Simulation summary

neutral Zr–O bond hydrolysis in Zr(OH)3–OZr(OH)3 (ZrO2 cluster model) in water, hydrolysis pathway, in pure water, 2 extra water molecules treated explicitly / LC-ωPBE-D3(BJ)/SMD//B3LYP-D4 (remark: this method missed its lab check; in ωB97M-V/SMD it lies below a neighboring minimum, so is no barrier from that side; includes the metal's uptake of water; the metal may hold too few waters; forms with a further bridge, which can be much lower, were left out) / Gibbs free energy of activation for Zr–O bond cleavage at 25 °C relative to the separated reactants: -11.9 kJ/mol
H interstitial in amorphous In-Ga-Zn-O (In:Ga:Zn = 4:2:3), number of atoms: 168, sample index: 4 / r2SCAN + transition-state theory (remark: a learned potential made the glass; the activation energy is too high, to judge by measurements) / log10 of the diffusion pre-exponential factor D_0 in cm²/s, charge state +1, 100 to 400 °C: -0.4
quartz (silica) [P3221], S_{O}-S_{O}, charge +1, spin 1/2, about C2 symmetry, nucleus: S with 2 Si at 2.13 to 2.15 Å, part of the defect and with the most spin, mean of 2 alike / PBEsol on HSE06 geometries (remark: the isotropic part lacks core polarization) / isotropic component of the sulfur-33 hyperfine interaction: 51.8 MHz / dipolar part T of the ³³S hyperfine tensor (A∥ = A_iso + 2T): 43.6 MHz
thermal ALD of TiSi2 on Si-terminated C49-TiSi2(021) (axes a < c < b) from Ti(N(CH3)2)3Cp, then SiH2I2, doses: 10 Pa for 2 s then 100 Pa for 10 s, with 5 s purges / a mean-field microkinetic model on optB88-vdW//rev-vdW-DF2 (worse than guessing on published processes) (remark: this model missed its lab check; the model has no sink for the precursor's carbon, so any that stays limits growth; some by-products' volatility is assumed; no growth of TiSi2, with solid SiC favoured; that may be false, as this functional puts deposition too far uphill) / net areal density of Si atoms added per cycle at 400 °C: 0.00 atoms/nm² / net areal density of Ti atoms added per cycle at 400 °C: 0.00 atoms/nm²
cubic yttrium oxide, Hf_{Y}-H_{i}, charge +1, spin 1/2, on the Y site with 6 O at a mean 2.28 Å, about C1 symmetry, nucleus: Y with 6 O at 2.26 to 2.33 Å and 1 H at 2.41 Å, 2.41 Å from the atom with the most spin / PBEsol on HSE06 geometries (remark: this charge is never the stable one) / spin density integrated over the atom's Voronoi cell: -0.002 electrons
GaAl3P4 [P-43m], K on Ga's site, an ordered alloy / r2SCAN (remark: the spin is unsure) / no. of unpaired e⁻ (charge +1): 3 / no. of unpaired e⁻ (charge 0): 2 / no. of unpaired e⁻ (charge -1): 1 / no. of unpaired e⁻ (charge -2): 0.0 / K local moment for q = +1 (PAW sphere): 0.12 μB / K local moment for q = 0 (PAW sphere): 0.08 μB
monoclinic zirconia [P21/c], Ta hopping between interstitial positions, path: the lowest for long-range travel along one line, charge +2 / PBEsol (remark: a rival form or path lies close; the supercell may bias an open shell's anisotropy; not checked against measurements) / ΔP_min, lowest principal value of the transition-state elastic dipole tensor less the orientational average of the ground-state one (P > 0 for expansion): -10.0 eV / second-largest eigenvalue of the migration dipole tensor P_sad − ⟨P_gs⟩, ground state averaged over its orientations, positive sign for dilation: 6.9 eV / largest principal value of the saddle-point elastic dipole tensor relative to the orientationally averaged ground-state dipole tensor (positive for lattice expansion): 19.0 eV
potassium in place of an titanium atom in amorphous TiN, avg. over sites / RPBE on r2SCAN geometries (remark: not checked against measurements; a learned potential made the glass; some hops end in hardly any well; sites were chosen for an easy hop of the host's atom) / barrier to jump into a neighbouring Ti vacancy: 0.64 eV
the reaction Ru(Me-amd)2* → Ru(Me-amd)* + Me-amd* on Al/Ru-terminated RuAl(110), Me-amd: N,N'-dimethylacetamidinate / harmonic transition-state theory on r2SCAN+rVV10//rev-vdW-DF2 (remark: the same calculation in rev-vdW-DF2 missed its lab check on barriers; the barrier may be far too high, as the path may not begin at the reactant's lowest pose; the slab's lower magnetic state isn't used) / log₁₀ of the forward rate constant k_f (s⁻¹) at 200 °C: -6.6 / log₁₀ of the forward rate constant k_f (s⁻¹) at 300 °C: -3.0 / log₁₀ of the forward rate constant k_f (s⁻¹) at 400 °C: -0.5 / log₁₀(k_−1/s⁻¹), reverse step, per site with θ = 1 for each reacting adsorbate, T = 300 °C: -1.5
monolayer NbOFCl of NbOI2 type, F-top and Cl-bottom, structural relaxation initialized in a polar state / r2SCAN+rVV10 (remark: not checked against measurements; another form is lower than the polar one) / valence band maximum relative to the vacuum above (at 0.62 of the way from X to S): -6.679 eV / E_C(Y) − E_vac,top: -5.926 eV
gallium zinc oxide (amorphous, 2 Ga per 1 Zn), O atom (bonded to 2 Ga and 1 Zn; 3.08 Å from the defect) at an O vacancy holding one H (charge +1; as H on metal; the missing O was bonded to 2 Ga and 2 Zn; nearest metals Zn at 1.9 Å, Ga at 1.9 Å, Zn at 2.4 Å, Ga at 2.4 Å and Zn at 3.4 Å) / r2SCAN (remark: not checked against measurements; a learned potential made the glass; without the cell's charged background, about 0.2 eV higher per unit of positive charge; with the core hole its sign may differ) / initial-state oxygen 1s core-electron binding energy minus its mean value in the film without defects: 0.38 eV / defect-induced initial-state shift in the O 1s binding energy of the same atom: -0.10 eV
pristine In0.5Ga0.5As(110), surface Ga atom (bonded to 3 As, and to O of the adsorbate; 0.6 Å below the adsorbate-free surface's top heavy atom) beside intact adsorbed RuO4, θ = 0.69 nm⁻² / r2SCAN+rVV10 (remark: the alloy is an ordered stand-in; a bond of the surface opens) / minimum Ga–As bond length: 2.44 angstrom / longest Ga–As bond length: 2.54 angstrom / surface–adsorbate Ga–O bond length: 1.96 angstrom
oxygen vacancy close to the interface between SiO2 and the polar faces of 4H-SiC (model 3), 3.8 Å into the a-SiO2 from interface 1, (0001) Si face of 4H-SiC in contact with SiO2, bonded to 2 Si / HSE06 (remark: one site in one model; a metastable level; includes a wider rearrangement of the stack; the carrier is trapped on other atoms nearby; its rebonding leaves an atom further out short of a bond; this method missed its lab check) / E_t − E_v (+1/0), 4H-SiC: 0.68 eV / +1/0 ionization level below the CBM of 4H-SiC: 2.46 eV / trap energy E_T − E_V for the +1/0 transition, with respect to the a-SiO2 valence band: 3.31 eV / E_C − E_t (+1/0, a-SiO2): 4.16 eV
α-alumina, Fe_{i}, most favourable atomic arrangement for each defect charge / DD-r2SCAN (remark: the spin is unsure; not checked against measurements) / minimum principal component of the elastic dipole tensor, charge state +2, Fermi level at the valence band maximum (positive for expansion): 7.5 eV / middle eigenvalue of the elastic dipole tensor, charge state +2, E_F at the valence band maximum (positive for lattice expansion): 7.5 eV / largest principal value of the elastic dipole tensor in charge state +2 with the Fermi level at the VBM (positive for lattice expansion): 37.1 eV
wurtzite zinc oxide [P63mc], Li_{Zn}-Li_{i}, charge 0, Cs symmetry, atom: the defect's Li with the shorter distance to its nearest O, with 3 O, 1 Li and 4 Zn as neighbours / r2SCAN (remark: the structure may be metastable in r2SCAN) / on-site force constant along the stiffest axis (all other atoms fixed): 9.26 eV/Å² / middle eigenvalue of the on-site force-constant matrix with all other atoms held fixed: 4.21 eV/Å² / on-site force constant along the softest direction (all other atoms fixed): 3.11 eV/Å²
pristine β-Si3N4(0001), C atom (in C5MoO5; bonded to O and Mo, and to N of the surface; C-O 1.35 Å, C-Mo 2.46 Å, C-surface N 1.33 Å) of reacted Mo(CO)6 (split into C5MoO5 (on N and Si) and CO (on N and Si)), θ = 0.67 nm⁻² / PBEsol ΔSCF on r2SCAN+rVV10 geometries (remark: not checked against measurements; the surface is metastable, as it has a lower form; other products may be lower; less sure, as electrons probably drifted into a level that the hole pulls down) / C 1s binding energy shift referenced to the C bonded to O and Mo in gas-phase hexacarbonylmolybdenum: -0.94 eV